Relaxed structures from a DFT study of interstitial Ni at the threading edge (a-type) dislocation in SiC (P63mc)

They can include metastable forms and reference structures, such as a clean host or a free molecule. Learned potentials proposed many of the starting structures, and made any amorphous part.

The defect in the perfect supercell (C240NiSi240, charge +1, net moment 1 μB), relaxed in r2SCAN:
481
Lattice="15.3883 -15.992 0 15.3883 15.992 0 0 0 10.0766" pbc="T T T"
Si 16.927 -13.31 -0.001
Si 4.665 -2.681 0.009
Si 3.159 0.03 0.047
Si 30.696 0.03 0.047
Si 13.845 7.995 -0.001
Si 16.927 7.997 0.001
Si 20.01 7.995 -0.001
Si 15.375 10.652 0.005
Si 18.479 10.652 0.005
Si 13.801 13.311 0.009
Si 16.927 13.255 0.064
C 15.379 -15.985 1.905
C 13.845 -13.32 1.881
C 16.927 -13.322 1.881
C 12.309 -10.656 1.883
C 15.387 -10.657 1.88
C 18.468 -10.656 1.88
C 7.697 -7.994 1.885
C 10.773 -7.992 1.884
C 13.85 -7.992 1.882
C 16.927 -7.992 1.882
C 20.005 -7.992 1.882
C 23.081 -7.992 1.884
C 6.162 -5.332 1.885
C 9.238 -5.328 1.884
C 12.314 -5.327 1.884
C 15.389 -5.327 1.883
C 18.465 -5.327 1.883
C 21.541 -5.327 1.883
C 24.616 -5.328 1.884
C 4.63 -2.668 1.894
C 7.706 -2.663 1.884
C 10.779 -2.662 1.884
C 13.853 -2.661 1.884
C 16.927 -2.661 1.884
C 20.002 -2.661 1.884
C 23.076 -2.662 1.884
C 26.149 -2.663 1.884
C 3.087 0.007 1.905
C 6.165 0.003 1.883
C 9.24 0.004 1.884
C 12.315 0.005 1.884
C 15.39 0.005 1.885
C 18.465 0.005 1.885
C 21.54 0.005 1.884
C 24.615 0.004 1.884
C 27.69 0.003 1.883
C 4.622 2.672 1.881
C 7.698 2.67 1.884
C 10.775 2.67 1.885
C 13.851 2.671 1.885
C 16.927 2.671 1.886
C 20.003 2.671 1.885
C 23.08 2.67 1.885
C 26.157 2.669 1.884
C 6.157 5.336 1.883
C 9.234 5.334 1.884
C 12.311 5.335 1.886
C 15.389 5.336 1.887
C 18.466 5.336 1.887
C 21.544 5.335 1.886
C 24.621 5.334 1.884
C 10.769 7.998 1.885
C 13.848 8 1.888
C 16.927 8.002 1.889
C 20.007 8 1.888
C 12.304 10.66 1.885
C 15.385 10.666 1.893
C 18.47 10.666 1.893
C 13.836 13.324 1.894
C 16.927 13.328 1.917
Si 15.382 -14.196 2.517
Si 13.846 -11.54 2.513
Si 16.927 -11.535 2.508
Si 9.236 -8.882 2.516
Si 12.311 -8.878 2.514
Si 15.388 -8.877 2.513
Si 18.466 -8.877 2.513
Si 21.544 -8.878 2.514
Si 7.703 -6.22 2.516
Si 10.777 -6.216 2.515
Si 13.852 -6.214 2.514
Si 16.927 -6.214 2.514
Si 20.003 -6.214 2.514
Si 23.077 -6.216 2.515
Si 6.176 -3.559 2.516
Si 9.245 -3.553 2.515
Si 12.317 -3.55 2.515
Si 21.537 -3.55 2.515
Si 24.61 -3.553 2.516
Si 15.39 -3.549 2.515
Si 18.464 -3.549 2.515
Si 1.539 -0.88 2.52
Si 4.638 -0.89 2.52
Si 7.707 -0.886 2.515
Si 10.78 -0.885 2.516
Si 13.853 -0.884 2.516
Si 16.927 -0.884 2.516
Si 20.001 -0.884 2.516
Si 23.075 -0.885 2.516
Si 26.147 -0.886 2.515
Si 29.217 -0.89 2.52
Si 3.085 1.796 2.517
Si 6.163 1.783 2.514
Si 9.239 1.781 2.515
Si 12.314 1.781 2.516
Si 15.39 1.781 2.516
Si 18.465 1.781 2.516
Si 21.54 1.781 2.516
Si 24.616 1.781 2.515
Si 27.691 1.783 2.514
Si 7.697 4.447 2.515
Si 10.773 4.446 2.516
Si 13.85 4.446 2.517
Si 16.927 4.446 2.518
Si 20.004 4.446 2.517
Si 23.081 4.446 2.516
Si 26.158 4.447 2.515
Si 4.621 4.452 2.513
Si 9.231 7.11 2.516
Si 12.308 7.11 2.518
Si 15.387 7.111 2.519
Si 18.467 7.111 2.519
Si 21.546 7.11 2.518
Si 10.764 9.772 2.516
Si 13.843 9.773 2.521
Si 16.927 9.775 2.522
Si 20.012 9.773 2.521
Si 12.29 12.433 2.516
Si 15.375 12.436 2.53
Si 18.479 12.436 2.53
C 15.386 -14.199 4.404
C 13.848 -11.542 4.407
C 16.927 -11.535 4.4
C 9.235 -8.882 4.41
C 12.312 -8.88 4.409
C 15.388 -8.878 4.407
C 18.466 -8.878 4.407
C 21.543 -8.88 4.409
C 7.701 -6.218 4.41
C 10.776 -6.216 4.409
C 13.852 -6.215 4.409
C 16.927 -6.215 4.408
C 20.003 -6.215 4.409
C 23.078 -6.216 4.409
C 6.173 -3.557 4.405
C 9.243 -3.552 4.409
C 12.316 -3.551 4.409
C 15.39 -3.55 4.409
C 18.465 -3.55 4.409
C 21.539 -3.551 4.409
C 24.612 -3.552 4.409
C 1.539 -0.872 4.412
C 4.629 -0.887 4.408
C 7.702 -0.886 4.41
C 10.777 -0.885 4.41
C 13.852 -0.884 4.41
C 16.927 -0.884 4.41
C 20.002 -0.884 4.41
C 23.077 -0.885 4.41
C 26.152 -0.886 4.41
C 29.226 -0.887 4.409
C 3.081 1.793 4.404
C 6.159 1.781 4.409
C 9.236 1.781 4.41
C 12.313 1.782 4.41
C 15.389 1.782 4.411
C 18.465 1.782 4.411
C 21.542 1.781 4.41
C 24.618 1.781 4.41
C 27.696 1.781 4.41
C 4.619 4.45 4.407
C 7.695 4.446 4.409
C 10.773 4.447 4.411
C 13.85 4.448 4.412
C 16.927 4.448 4.412
C 20.004 4.448 4.412
C 23.082 4.447 4.411
C 26.16 4.446 4.409
C 9.231 7.11 4.41
C 12.31 7.113 4.412
C 15.388 7.114 4.413
C 18.466 7.114 4.413
C 21.545 7.113 4.412
C 10.766 9.774 4.41
C 13.847 9.78 4.415
C 16.927 9.782 4.417
C 20.007 9.78 4.415
C 12.293 12.435 4.405
C 15.385 12.448 4.426
C 18.47 12.448 4.426
Si 15.374 -15.977 5.011
Si 13.842 -13.315 5.031
Si 16.927 -13.304 5.011
Si 12.307 -10.654 5.032
Si 15.386 -10.65 5.029
Si 18.469 -10.65 5.029
Si 7.698 -7.995 5.035
Si 10.773 -7.992 5.033
Si 13.849 -7.989 5.032
Si 16.927 -7.989 5.032
Si 20.005 -7.989 5.032
Si 23.081 -7.992 5.033
Si 6.166 -5.333 5.035
Si 9.24 -5.329 5.034
Si 12.315 -5.326 5.033
Si 15.39 -5.325 5.033
Si 18.465 -5.325 5.033
Si 21.54 -5.326 5.033
Si 24.614 -5.329 5.034
Si 4.643 -2.67 5.013
Si 7.71 -2.664 5.032
Si 10.781 -2.662 5.034
Si 13.854 -2.661 5.034
Si 16.927 -2.661 5.034
Si 20.001 -2.661 5.034
Si 23.073 -2.662 5.034
Si 26.144 -2.664 5.032
Si 3.093 0.015 5.011
Si 6.169 0.005 5.033
Si 9.243 0.005 5.034
Si 12.316 0.005 5.034
Si 15.39 0.005 5.034
Si 18.464 0.005 5.034
Si 21.538 0.005 5.034
Si 24.612 0.005 5.034
Si 27.685 0.005 5.033
Si 4.625 2.677 5.031
Si 7.701 2.671 5.033
Si 10.776 2.67 5.034
Si 13.852 2.67 5.035
Si 16.927 2.67 5.035
Si 20.003 2.67 5.035
Si 23.078 2.67 5.034
Si 26.154 2.671 5.033
Si 6.159 5.338 5.032
Si 9.235 5.335 5.034
Si 12.312 5.334 5.035
Si 15.389 5.335 5.036
Si 18.466 5.335 5.036
Si 21.543 5.334 5.035
Si 24.62 5.335 5.034
Si 10.769 7.997 5.035
Si 13.848 7.999 5.037
Si 16.927 7.999 5.038
Si 20.007 7.999 5.037
Si 12.301 10.658 5.035
Si 15.386 10.663 5.042
Si 18.468 10.663 5.042
Si 13.823 13.322 5.013
Si 16.927 13.347 5.036
C 13.843 -13.314 6.921
C 16.927 -13.284 6.898
C 12.309 -10.654 6.921
C 15.386 -10.651 6.919
C 18.468 -10.651 6.919
C 7.698 -7.995 6.923
C 10.774 -7.992 6.922
C 13.85 -7.99 6.921
C 16.927 -7.991 6.92
C 20.005 -7.99 6.921
C 23.081 -7.992 6.922
C 6.168 -5.335 6.923
C 9.24 -5.329 6.922
C 12.315 -5.327 6.922
C 15.39 -5.326 6.921
C 18.465 -5.326 6.921
C 21.54 -5.327 6.922
C 24.614 -5.329 6.922
C 4.678 -2.689 6.897
C 7.715 -2.665 6.921
C 10.782 -2.662 6.922
C 13.854 -2.661 6.922
C 16.927 -2.661 6.922
C 20.001 -2.661 6.922
C 23.073 -2.662 6.922
C 26.139 -2.665 6.921
C 3.111 0.021 6.894
C 6.17 0.003 6.923
C 9.242 0.004 6.922
C 12.316 0.005 6.923
C 15.39 0.005 6.923
C 18.465 0.005 6.923
C 21.539 0.005 6.923
C 24.612 0.004 6.922
C 27.685 0.003 6.924
C 30.744 0.021 6.895
C 4.624 2.678 6.92
C 7.699 2.67 6.922
C 10.775 2.67 6.923
C 13.852 2.671 6.923
C 16.927 2.671 6.924
C 20.003 2.671 6.923
C 23.079 2.67 6.923
C 26.156 2.67 6.922
C 6.158 5.338 6.921
C 9.234 5.334 6.922
C 12.312 5.336 6.924
C 15.389 5.337 6.925
C 18.466 5.337 6.925
C 21.543 5.336 6.924
C 24.621 5.334 6.922
C 10.768 7.997 6.923
C 13.848 8.001 6.926
C 16.927 8.003 6.927
C 20.006 8.001 6.926
C 12.299 10.657 6.923
C 15.386 10.671 6.932
C 18.468 10.671 6.932
C 13.788 13.303 6.897
C 16.927 13.348 6.958
Si 15.377 -12.419 7.548
Si 18.477 -12.418 7.548
Si 3.201 -1.794 7.49
Si 4.641 0.907 7.546
Si 29.214 0.906 7.546
Si 1.54 0.962 7.487
Si 15.265 14.197 7.49
Si 12.301 -12.426 7.552
Si 10.769 -9.767 7.553
Si 13.846 -9.763 7.551
Si 16.927 -9.763 7.551
Si 20.009 -9.763 7.551
Si 9.237 -7.105 7.554
Si 12.312 -7.102 7.553
Si 15.389 -7.101 7.552
Si 18.466 -7.101 7.552
Si 21.543 -7.102 7.553
Si 4.636 -4.459 7.558
Si 7.707 -4.443 7.555
Si 10.779 -4.439 7.553
Si 13.853 -4.437 7.553
Si 16.927 -4.437 7.553
Si 20.002 -4.437 7.553
Si 23.075 -4.439 7.554
Si 26.148 -4.443 7.555
Si 6.196 -1.773 7.555
Si 9.251 -1.773 7.553
Si 12.319 -1.772 7.554
Si 15.391 -1.772 7.554
Si 18.464 -1.772 7.554
Si 21.535 -1.772 7.554
Si 24.604 -1.773 7.553
Si 27.659 -1.773 7.555
Si 7.71 0.896 7.553
Si 10.781 0.894 7.554
Si 13.854 0.894 7.554
Si 16.927 0.894 7.554
Si 20.001 0.894 7.554
Si 23.074 0.894 7.554
Si 26.145 0.896 7.553
Si 6.165 3.566 7.552
Si 9.239 3.559 7.554
Si 12.314 3.558 7.555
Si 15.39 3.558 7.555
Si 18.465 3.558 7.555
Si 21.541 3.558 7.555
Si 24.616 3.559 7.554
Si 7.697 6.225 7.553
Si 10.772 6.221 7.554
Si 13.85 6.222 7.556
Si 16.927 6.222 7.557
Si 20.005 6.222 7.556
Si 23.083 6.221 7.554
Si 9.229 8.887 7.554
Si 12.304 8.881 7.556
Si 15.387 8.885 7.559
Si 18.468 8.885 7.559
Si 21.551 8.881 7.555
Si 13.831 11.533 7.558
Si 16.927 11.548 7.571
Ni 1.538 -0.981 8.688
C 12.303 -12.429 9.446
C 15.388 -12.439 9.443
C 18.467 -12.439 9.443
C 10.77 -9.768 9.447
C 13.849 -9.77 9.446
C 16.927 -9.77 9.445
C 20.006 -9.77 9.446
C 9.236 -7.105 9.448
C 12.312 -7.104 9.447
C 15.389 -7.104 9.447
C 18.466 -7.104 9.447
C 21.542 -7.104 9.447
C 7.703 -4.441 9.449
C 10.777 -4.439 9.448
C 13.852 -4.438 9.448
C 16.927 -4.438 9.447
C 20.002 -4.438 9.448
C 23.077 -4.439 9.448
C 26.152 -4.441 9.449
C 6.181 -1.777 9.449
C 9.247 -1.773 9.448
C 12.318 -1.772 9.448
C 15.39 -1.772 9.448
C 18.464 -1.772 9.448
C 21.537 -1.772 9.448
C 24.608 -1.773 9.448
C 27.673 -1.777 9.449
C 4.645 0.904 9.445
C 7.708 0.894 9.447
C 10.779 0.894 9.448
C 13.853 0.894 9.449
C 16.927 0.894 9.449
C 20.002 0.894 9.449
C 23.075 0.894 9.448
C 26.147 0.894 9.447
C 29.21 0.904 9.445
C 6.163 3.563 9.446
C 9.237 3.558 9.448
C 12.313 3.559 9.449
C 15.389 3.559 9.45
C 18.465 3.559 9.45
C 21.542 3.559 9.449
C 24.617 3.558 9.448
C 7.696 6.224 9.447
C 10.772 6.222 9.449
C 23.083 6.222 9.449
C 9.231 8.887 9.448
C 12.306 8.883 9.45
C 21.548 8.883 9.45
C 4.629 -4.447 9.451
C 3.161 -1.796 9.479
C 1.539 0.897 9.453
C 13.849 6.222 9.45
C 16.927 6.224 9.451
C 20.005 6.222 9.45
C 15.385 8.884 9.454
C 18.469 8.884 9.454
C 13.837 11.545 9.451
C 16.927 11.53 9.462
C 15.305 14.195 9.479
Si 13.836 -13.309 10.071
Si 12.307 -10.652 10.071
Si 15.388 -10.652 10.069
Si 18.467 -10.652 10.069
Si 7.699 -7.996 10.073
Si 10.774 -7.992 10.072
Si 13.851 -7.99 10.071
Si 16.927 -7.989 10.07
Si 20.004 -7.99 10.071
Si 23.081 -7.992 10.072
Si 6.17 -5.337 10.074
Si 9.242 -5.33 10.073
Si 12.316 -5.327 10.072
Si 15.39 -5.326 10.071
Si 18.465 -5.326 10.071
Si 21.539 -5.327 10.072
Si 24.612 -5.33 10.073
Si 7.718 -2.666 10.073
Si 10.784 -2.662 10.072
Si 13.855 -2.661 10.072
Si 16.927 -2.661 10.072
Si 20 -2.661 10.072
Si 23.071 -2.662 10.072
Si 26.136 -2.666 10.073
Si 6.183 0.002 10.072
Si 9.247 0.004 10.072
Si 12.318 0.005 10.073
Si 15.391 0.005 10.073
Si 18.464 0.005 10.073
Si 21.537 0.005 10.073
Si 24.608 0.004 10.072
Si 27.672 0.002 10.072
Si 4.63 2.683 10.071
Si 7.703 2.672 10.072
Si 10.777 2.67 10.073
Si 13.852 2.67 10.073
Si 16.927 2.67 10.074
Si 20.003 2.67 10.073
Si 23.078 2.67 10.073
Si 26.152 2.672 10.072
Si 6.16 5.34 10.071
Si 9.235 5.335 10.072
Si 12.311 5.333 10.074
Si 15.389 5.334 10.075
Si 18.466 5.334 10.075
Si 21.544 5.333 10.074
Si 24.62 5.335 10.072
Si 10.767 7.996 10.073
Si 12.296 10.655 10.074

The defect in the perfect supercell (C240NiSi240, charge -2), relaxed in r2SCAN:
481
Lattice="15.3883 -15.992 0 15.3883 15.992 0 0 0 10.0766" pbc="T T T"
Si 16.925 -13.285 0.009
Si 12.306 -10.652 0
Si 15.381 -10.645 -0.001
Si 18.469 -10.645 -0.001
Si 7.696 -7.999 -0.001
Si 10.771 -7.991 -0.001
Si 13.846 -7.987 -0.001
Si 16.925 -7.987 -0.001
Si 20.005 -7.987 -0.001
Si 23.08 -7.991 0
Si 9.236 -5.331 -0.001
Si 12.31 -5.327 0
Si 15.387 -5.326 0
Si 18.464 -5.326 0
Si 21.541 -5.327 0
Si 24.615 -5.331 0
Si 4.649 -2.683 0.009
Si 10.776 -2.663 -0.001
Si 13.85 -2.661 -0.001
Si 16.926 -2.661 -0.001
Si 20.001 -2.661 0
Si 23.075 -2.663 -0.001
Si 26.143 -2.665 -0.001
Si 9.239 0.001 0
Si 12.312 0.002 -0.001
Si 15.387 0.002 0
Si 18.463 0.002 0
Si 21.538 0.002 -0.001
Si 24.612 0.001 0
Si 7.696 2.669 0
Si 10.771 2.667 -0.001
Si 13.848 2.667 -0.001
Si 16.925 2.668 -0.001
Si 20.003 2.667 -0.001
Si 23.08 2.668 -0.001
Si 26.155 2.669 -0.001
Si 6.156 5.339 0
Si 9.231 5.331 0
Si 12.307 5.329 0
Si 15.386 5.33 -0.001
Si 18.464 5.33 -0.001
Si 21.544 5.329 -0.001
Si 24.62 5.331 -0.001
Si 10.767 7.994 -0.001
Si 13.843 7.991 0
Si 16.926 7.993 -0.001
Si 20.008 7.991 -0.001
Si 12.299 10.651 -0.001
Si 13.813 13.309 0.01
Si 3.171 0.056 0.06
Si 30.678 0.057 0.061
Si 16.925 13.22 0.061
C 13.846 -13.319 1.886
C 16.927 -13.309 1.895
C 12.309 -10.656 1.889
C 15.386 -10.651 1.888
C 18.467 -10.651 1.888
C 7.697 -7.999 1.888
C 10.773 -7.994 1.888
C 13.849 -7.99 1.888
C 16.927 -7.99 1.888
C 20.005 -7.99 1.888
C 23.081 -7.995 1.888
C 6.162 -5.337 1.887
C 9.236 -5.331 1.888
C 12.312 -5.328 1.888
C 15.388 -5.326 1.888
C 18.465 -5.326 1.888
C 21.541 -5.328 1.888
C 24.616 -5.331 1.888
C 4.631 -2.674 1.895
C 7.703 -2.668 1.887
C 10.776 -2.664 1.888
C 13.851 -2.663 1.888
C 16.927 -2.663 1.888
C 20.002 -2.663 1.888
C 23.077 -2.665 1.888
C 26.151 -2.668 1.888
C 3.095 0.011 1.918
C 6.162 0 1.886
C 9.237 0.001 1.888
C 12.312 0.001 1.888
C 15.388 0.002 1.888
C 18.465 0.002 1.888
C 21.541 0.001 1.888
C 24.616 0 1.889
C 27.691 0 1.886
C 30.758 0.011 1.918
C 4.619 2.673 1.887
C 7.695 2.666 1.888
C 10.772 2.665 1.888
C 13.85 2.666 1.888
C 16.927 2.665 1.888
C 20.004 2.665 1.888
C 23.082 2.665 1.888
C 26.159 2.666 1.888
C 6.156 5.336 1.888
C 9.231 5.33 1.888
C 12.309 5.329 1.888
C 15.387 5.33 1.888
C 18.466 5.33 1.888
C 21.544 5.329 1.888
C 24.622 5.33 1.888
C 10.768 7.993 1.888
C 13.846 7.991 1.888
C 16.927 7.993 1.888
C 20.007 7.991 1.888
C 12.302 10.655 1.888
C 15.383 10.654 1.886
C 18.47 10.655 1.886
C 13.835 13.317 1.896
C 16.927 13.305 1.918
Si 15.387 -14.199 2.529
Si 13.849 -11.543 2.519
Si 16.927 -11.535 2.523
Si 9.236 -8.886 2.52
Si 12.311 -8.882 2.521
Si 15.388 -8.879 2.521
Si 18.465 -8.879 2.521
Si 21.543 -8.882 2.521
Si 7.698 -6.222 2.52
Si 10.774 -6.218 2.519
Si 13.85 -6.215 2.52
Si 16.927 -6.215 2.519
Si 20.003 -6.215 2.52
Si 23.079 -6.218 2.519
Si 6.167 -3.561 2.522
Si 9.238 -3.555 2.52
Si 12.313 -3.553 2.52
Si 15.388 -3.552 2.52
Si 18.465 -3.552 2.52
Si 21.541 -3.553 2.521
Si 24.616 -3.556 2.521
Si 1.538 -0.888 2.505
Si 4.63 -0.895 2.527
Si 7.699 -0.89 2.518
Si 10.774 -0.888 2.52
Si 13.85 -0.887 2.519
Si 16.927 -0.886 2.519
Si 20.003 -0.887 2.519
Si 23.079 -0.888 2.52
Si 26.154 -0.89 2.519
Si 29.223 -0.895 2.527
Si 3.078 1.793 2.528
Si 6.154 1.777 2.52
Si 9.233 1.776 2.52
Si 12.31 1.777 2.52
Si 15.388 1.777 2.52
Si 18.465 1.777 2.52
Si 21.544 1.777 2.52
Si 24.621 1.776 2.52
Si 27.7 1.776 2.52
Si 4.616 4.449 2.519
Si 7.692 4.443 2.52
Si 10.77 4.442 2.519
Si 13.848 4.443 2.519
Si 16.927 4.443 2.518
Si 20.005 4.443 2.519
Si 23.083 4.442 2.518
Si 26.161 4.443 2.52
Si 9.23 7.106 2.52
Si 12.308 7.105 2.52
Si 15.387 7.106 2.52
Si 18.467 7.106 2.52
Si 21.546 7.105 2.52
Si 10.766 9.77 2.52
Si 13.844 9.769 2.519
Si 16.926 9.772 2.519
Si 20.009 9.769 2.518
Si 12.298 12.431 2.523
Si 15.374 12.427 2.528
Si 18.479 12.428 2.528
C 15.39 -14.204 4.413
C 13.85 -11.547 4.414
C 16.927 -11.537 4.412
C 9.236 -8.887 4.414
C 12.312 -8.883 4.414
C 15.387 -8.878 4.413
C 18.466 -8.878 4.414
C 21.542 -8.883 4.414
C 7.699 -6.225 4.413
C 10.775 -6.22 4.414
C 13.85 -6.217 4.414
C 16.927 -6.216 4.414
C 20.003 -6.217 4.414
C 23.079 -6.221 4.414
C 6.167 -3.562 4.411
C 9.239 -3.556 4.413
C 12.313 -3.553 4.414
C 15.389 -3.552 4.413
C 18.465 -3.552 4.414
C 21.54 -3.553 4.414
C 24.614 -3.557 4.413
C 1.539 -0.891 4.405
C 4.626 -0.898 4.413
C 7.698 -0.892 4.414
C 10.774 -0.89 4.414
C 13.85 -0.889 4.414
C 16.927 -0.889 4.414
C 20.003 -0.889 4.414
C 23.079 -0.89 4.414
C 26.156 -0.892 4.414
C 29.227 -0.898 4.413
C 3.076 1.787 4.413
C 6.155 1.776 4.414
C 9.232 1.776 4.414
C 12.311 1.776 4.414
C 15.388 1.777 4.414
C 18.466 1.777 4.413
C 21.543 1.776 4.414
C 24.622 1.776 4.414
C 27.699 1.775 4.414
C 4.616 4.445 4.415
C 7.692 4.44 4.414
C 10.77 4.44 4.414
C 13.848 4.44 4.414
C 16.927 4.441 4.414
C 20.005 4.44 4.414
C 23.084 4.44 4.414
C 26.161 4.44 4.414
C 9.23 7.105 4.414
C 12.307 7.104 4.414
C 15.387 7.106 4.414
C 18.466 7.106 4.414
C 21.546 7.105 4.413
C 10.765 9.767 4.414
C 13.845 9.768 4.414
C 16.927 9.77 4.414
C 20.008 9.768 4.414
C 12.298 12.43 4.412
C 15.377 12.431 4.413
C 18.476 12.431 4.412
Si 13.85 -13.327 5.042
Si 16.928 -13.315 5.032
Si 12.311 -10.659 5.039
Si 15.389 -10.654 5.04
Si 18.464 -10.654 5.04
Si 7.697 -8 5.038
Si 10.773 -7.998 5.038
Si 13.85 -7.994 5.038
Si 16.927 -7.995 5.039
Si 20.004 -7.994 5.038
Si 6.162 -5.334 5.039
Si 9.235 -5.332 5.039
Si 12.312 -5.329 5.039
Si 15.388 -5.328 5.039
Si 18.465 -5.328 5.039
Si 21.541 -5.329 5.039
Si 24.618 -5.332 5.039
Si 4.628 -2.675 5.031
Si 7.699 -2.671 5.039
Si 10.775 -2.667 5.038
Si 13.85 -2.666 5.038
Si 16.927 -2.665 5.038
Si 20.003 -2.666 5.038
Si 23.079 -2.667 5.038
Si 26.153 -2.672 5.039
Si 3.086 0.005 5.027
Si 6.155 -0.002 5.042
Si 9.235 -0.001 5.039
Si 12.31 0 5.039
Si 15.389 0.001 5.039
Si 18.465 0.001 5.039
Si 21.543 0.001 5.039
Si 24.619 -0.001 5.039
Si 27.698 -0.002 5.042
Si 30.768 0.004 5.027
Si 4.614 2.665 5.042
Si 7.692 2.663 5.038
Si 10.77 2.662 5.039
Si 13.849 2.664 5.038
Si 16.927 2.664 5.038
Si 20.005 2.664 5.038
Si 23.083 2.662 5.038
Si 26.162 2.663 5.038
Si 6.154 5.333 5.039
Si 9.229 5.329 5.039
Si 12.309 5.33 5.039
Si 15.387 5.331 5.039
Si 18.467 5.331 5.039
Si 21.544 5.33 5.039
Si 24.624 5.33 5.039
Si 7.692 7.994 5.039
Si 10.768 7.992 5.038
Si 13.846 7.992 5.038
Si 16.927 7.994 5.038
Si 20.007 7.992 5.038
Si 12.303 10.657 5.04
Si 15.386 10.66 5.042
Si 18.467 10.66 5.042
Si 13.838 13.317 5.032
Si 16.926 13.314 5.026
C 13.847 -13.318 6.929
C 16.928 -13.302 6.911
C 12.309 -10.657 6.926
C 15.386 -10.652 6.926
C 18.467 -10.652 6.926
C 7.697 -8 6.926
C 10.773 -7.995 6.926
C 13.849 -7.991 6.926
C 16.927 -7.99 6.927
C 20.005 -7.991 6.926
C 6.162 -5.338 6.926
C 9.237 -5.333 6.926
C 12.312 -5.329 6.926
C 15.388 -5.328 6.926
C 18.465 -5.328 6.926
C 21.541 -5.329 6.926
C 24.616 -5.333 6.927
C 4.636 -2.678 6.909
C 7.702 -2.668 6.926
C 10.776 -2.666 6.926
C 13.851 -2.664 6.926
C 16.927 -2.664 6.926
C 20.003 -2.664 6.926
C 23.078 -2.665 6.926
C 26.151 -2.668 6.926
C 3.098 0.011 6.902
C 6.164 -0.003 6.929
C 9.237 -0.001 6.926
C 12.313 0 6.926
C 15.389 0 6.926
C 18.465 0.001 6.926
C 21.541 0 6.927
C 24.616 -0.001 6.926
C 27.69 -0.003 6.929
C 30.756 0.011 6.901
C 4.619 2.674 6.929
C 7.695 2.665 6.927
C 10.772 2.665 6.926
C 13.85 2.665 6.926
C 16.927 2.665 6.926
C 20.005 2.665 6.926
C 23.082 2.665 6.926
C 26.16 2.665 6.927
C 6.156 5.335 6.926
C 9.232 5.329 6.926
C 12.309 5.328 6.926
C 15.388 5.328 6.926
C 18.466 5.328 6.926
C 21.545 5.328 6.926
C 24.622 5.329 6.927
C 7.693 7.997 6.926
C 10.768 7.992 6.926
C 13.846 7.991 6.926
C 16.927 7.993 6.927
C 20.008 7.991 6.926
C 12.303 10.654 6.926
C 15.382 10.652 6.929
C 18.472 10.653 6.929
C 13.829 13.313 6.91
C 16.927 13.303 6.902
Si 3.094 -1.786 7.535
Si 1.538 0.908 7.533
Si 4.622 0.891 7.542
Si 29.232 0.891 7.543
Si 16.927 11.542 7.542
Si 15.371 14.207 7.534
Si 12.31 -12.432 7.558
Si 15.388 -12.428 7.559
Si 18.466 -12.427 7.558
Si 10.772 -9.772 7.555
Si 13.848 -9.769 7.556
Si 16.927 -9.767 7.554
Si 20.005 -9.769 7.556
Si 9.235 -7.107 7.558
Si 12.31 -7.104 7.558
Si 15.388 -7.103 7.558
Si 18.465 -7.103 7.558
Si 21.543 -7.104 7.558
Si 4.623 -4.449 7.556
Si 7.698 -4.445 7.554
Si 10.773 -4.443 7.556
Si 13.85 -4.441 7.555
Si 16.926 -4.441 7.556
Si 20.003 -4.441 7.555
Si 23.079 -4.443 7.557
Si 26.155 -4.445 7.554
Si 6.162 -1.78 7.558
Si 9.236 -1.777 7.558
Si 12.313 -1.775 7.558
Si 15.388 -1.775 7.558
Si 18.465 -1.774 7.558
Si 21.541 -1.776 7.558
Si 24.617 -1.776 7.557
Si 27.691 -1.781 7.559
Si 7.698 0.886 7.557
Si 10.773 0.888 7.555
Si 13.85 0.888 7.556
Si 16.927 0.889 7.555
Si 20.003 0.888 7.556
Si 23.08 0.888 7.555
Si 26.155 0.886 7.557
Si 6.155 3.56 7.559
Si 9.233 3.554 7.558
Si 12.309 3.553 7.558
Si 15.388 3.554 7.557
Si 18.465 3.554 7.558
Si 21.544 3.554 7.558
Si 24.621 3.554 7.558
Si 7.694 6.221 7.555
Si 10.769 6.216 7.557
Si 13.847 6.216 7.555
Si 16.926 6.217 7.556
Si 20.006 6.216 7.554
Si 23.084 6.216 7.556
Si 9.23 8.884 7.558
Si 12.308 8.881 7.557
Si 15.384 8.88 7.558
Si 18.47 8.881 7.558
Si 21.546 8.882 7.558
Si 13.841 11.543 7.557
Ni 1.536 -0.888 9.153
C 4.656 0.916 9.444
C 29.192 0.916 9.444
C 16.924 11.504 9.444
C 12.299 -12.424 9.452
C 15.38 -12.411 9.454
C 18.47 -12.412 9.454
C 10.767 -9.766 9.451
C 13.842 -9.759 9.451
C 16.925 -9.76 9.451
C 20.008 -9.759 9.452
C 9.233 -7.106 9.452
C 12.308 -7.101 9.452
C 15.386 -7.1 9.452
C 18.465 -7.1 9.452
C 21.543 -7.101 9.452
C 4.632 -4.458 9.453
C 7.7 -4.444 9.451
C 10.773 -4.439 9.452
C 13.849 -4.437 9.451
C 16.925 -4.437 9.452
C 20.002 -4.437 9.452
C 23.077 -4.439 9.452
C 26.15 -4.444 9.451
C 3.181 -1.833 9.453
C 6.177 -1.781 9.453
C 9.243 -1.775 9.452
C 12.314 -1.774 9.452
C 15.388 -1.773 9.452
C 18.463 -1.773 9.452
C 21.537 -1.774 9.452
C 24.607 -1.775 9.452
C 27.672 -1.781 9.454
C 7.707 0.893 9.452
C 10.776 0.891 9.451
C 13.85 0.891 9.452
C 16.925 0.891 9.451
C 20 0.891 9.452
C 23.074 0.891 9.451
C 26.143 0.893 9.452
C 1.535 1.011 9.452
C 6.163 3.567 9.452
C 9.234 3.556 9.452
C 12.31 3.554 9.452
C 15.387 3.554 9.452
C 18.464 3.554 9.452
C 21.541 3.554 9.452
C 24.617 3.556 9.452
C 7.695 6.226 9.451
C 10.768 6.218 9.452
C 13.845 6.215 9.451
C 16.925 6.217 9.452
C 20.005 6.215 9.451
C 23.082 6.218 9.451
C 9.23 8.885 9.452
C 12.303 8.876 9.452
C 15.382 8.872 9.452
C 18.469 8.872 9.452
C 21.548 8.876 9.452
C 13.83 11.534 9.453
C 15.28 14.161 9.453
Si 13.84 -13.302 10.074
Si 6.163 -5.341 10.075
Si 7.707 -2.665 10.075
Si 6.175 -0.003 10.073
Si 27.675 -0.003 10.074
Si 4.622 2.689 10.074
Si 15.371 10.645 10.074
Si 18.479 10.646 10.073
